crystal; symmetry; case; measured; method; remark; result
rhombohedral HfTiCN; R3m; (112̄0)-oriented surface, 9.4-Å-thick slab; -; PBE; -; mean density of states in a window of roughly ±0.2 eV centred on E_F 0.391 states/eV per atom
hexagonal CuSc₂GeN₄; P6̄m2; (112̄0)-oriented surface, 5.1-Å-thick slab; -; vdW-DF; -; mean density of states in a window of roughly ±0.2 eV centred on E_F 0.304 states/eV per atom
monoclinic TiGeSi; C2/c; (100)-oriented surface, 4.2-Å-thick slab; -; PBEsol; -; mean density of states in a window of roughly ±0.2 eV centred on E_F 0.666 states/eV per atom
tetragonal Fe₂BaAs₂; I4/mmm; (101)-oriented surface, 11.2-Å-thick slab; -; PBEsol; doubtful: a missing or small moment may come from starting with too little spin, or none; mean density of states in a window of roughly ±0.2 eV centred on E_F 1.168 states/eV per atom
PdNiIn3; P3m1; -; -; PBEsol; -; "mean density of states in a window of roughly ±0.2 eV centred on E_F 0.307 states/eV per atom; G_H 49.51 GPa; polycrystalline Young's modulus (Hill) 129.1 GPa; elastic tensor component C11 166.7 GPa; elastic tensor component C12 86.29 GPa; elastic tensor component C13 66.72 GPa"
PbPt; -; (101̄0)-oriented slab, thickness ~11 Å, Sn replacing the outermost Pb atoms; -; PBE; doubtful: the k-mesh, or the interpolation on it, may be too coarse; mean density of states in a window of roughly ±0.2 eV centred on E_F 0.552 states/eV per atom
CdI2-type FeBr₂; -; -; ordered moment 4.2 μB (for Fe, 4.2 K); PBE; -; "mean density of states in a window of roughly ±0.2 eV centred on E_F 0.878 states/eV per atom; Fermi velocity averaged over the Fermi surface 1.373 10⁵ m/s; degree of spin polarisation around E_F -100 %; highest spin magnetic moment among all atomic sites 3.494 Bohr magnetons"
cubic In₂Pt; Fm3̄m; -; -; revPBE; -; "mean density of states in a window of roughly ±0.2 eV centred on E_F 0.395 states/eV per atom; Fermi velocity averaged over the Fermi surface 11.04 10⁵ m/s"
AuAg; -; (11-20) film, about 7 Å thick, with Zn for the outermost Ag; -; PBE; doubtful; mean density of states in a window of roughly ±0.2 eV centred on E_F 0.309 states/eV per atom
monoclinic SnZrS₄; C2/m; two-dimensional crystal, thickness of 2 layers; -; LDA; -; mean density of states in a window of roughly ±0.2 eV centred on E_F 0.129 states/eV per atom
Fe5CoNi2; Cmm2; (010) surface, 9.6 Å film; -; r2SCAN; -; "mean density of states in a window of roughly ±0.2 eV centred on E_F 0.696 states/eV per atom; degree of spin polarisation around E_F -61.33 %; highest spin magnetic moment among all atomic sites 3.153 Bohr magnetons"
VTiCN; R3m; (11-20) surface, 8.8 Å film; -; vdW-DF2; -; mean density of states in a window of roughly ±0.2 eV centred on E_F 0.433 states/eV per atom
Fe2PtNi3; P4/mmm; (110) surface, 7.3 Å film; -; PBEsol; -; "mean density of states in a window of roughly ±0.2 eV centred on E_F 1.115 states/eV per atom; degree of spin polarisation around E_F -64.99 %; highest spin magnetic moment among all atomic sites 2.949 Bohr magnetons"
ε-Ti₂N; P4₂/mnm; (001)-oriented surface, 9.1-Å-thick slab; -; PBEsol; -; mean density of states in a window of roughly ±0.2 eV centred on E_F 0.869 states/eV per atom
tetragonal Au₂Y₃; P4/mbm; (100)-oriented surface, 8.0-Å-thick slab; -; PW91; -; mean density of states in a window of roughly ±0.2 eV centred on E_F 1.157 states/eV per atom
Sn₂CuAu; -; (101̄0)-oriented slab, thickness ~7 Å, In replacing the outermost Sn atoms; -; r2SCAN; doubtful; mean density of states in a window of roughly ±0.2 eV centred on E_F 0.425 states/eV per atom